reaction Ir(C2H4)2(acac)* → Ir(C2H4)2* + acac* on Ir(111) precovered with 11.2 Al per nm², 1.61 nm² cell, acac: acetylacetonate
functional: harmonic transition-state theory on rev-vdW-DF2
remark: this method missed its lab check on clean surfaces' barriers; the surface itself rearranges; an adsorbed state may be short-lived; the search may have missed a lower arrangement of the layer; DFT didn't follow the whole path; may be too fast, as any rise to the separated fragments isn't counted
log10 of the forward rate constant in s⁻¹ (200 °C): 9.9
log10 of the forward rate constant in s⁻¹ (300 °C): 10.5
log10 of the forward rate constant in s⁻¹ (400 °C): 11.0

Ru(acac)2(CO)2* → Ru(acac)(CO)2* + acac* on Ru(0001)/NH (5.7 NH per nm²), 1.59 nm² cell, acac: acetylacetonate
functional: harmonic transition-state theory on RPBE//rev-vdW-DF2
remark: DFT didn't follow the whole path; may be too fast, as any rise to the separated fragments isn't counted; the reactant is unbound in this method, so this means little
log10 of the forward rate constant in s⁻¹ (200 °C): 6.4
log10 of the forward rate constant in s⁻¹ (300 °C): 7.7
log10 of the forward rate constant in s⁻¹ (400 °C): 8.6

the reaction HCOOH* → COOH* + H* on Mo(321) precovered with 6.3 Br per nm², 1.11 nm² cell
functional: harmonic transition-state theory on r2SCAN+rVV10//rev-vdW-DF2
remark: the same calculation in rev-vdW-DF2 missed its lab check on clean surfaces' barriers
log10 of the forward rate constant in s⁻¹ (200 °C): 8.3
log10 of the forward rate constant in s⁻¹ (300 °C): 9.1
log10 of the forward rate constant in s⁻¹ (400 °C): 9.6
log10 of the backward rate constant in s⁻¹ (300 °C, per site at unit coverages): 2.9

the reaction Rh(acac)(CO)2* → Rh(acac)(CO)* + CO* on Rh(211) precovered with 5.6 CH3 per nm², 1.78 nm² cell, acac: acetylacetonate
functional: harmonic transition-state theory on optB88-vdW//rev-vdW-DF2
remark: the same calculation in rev-vdW-DF2 missed its lab check on clean surfaces' barriers; may be too fast, as any rise to the separated fragments isn't counted
log10 of the forward rate constant in s⁻¹ (200 °C): 12.6
log10 of the forward rate constant in s⁻¹ (300 °C): 12.7
log10 of the forward rate constant in s⁻¹ (400 °C): 12.8
log10 of the reaction probability per collision from the gas (300 °C, if the layer doesn't block it): 0.0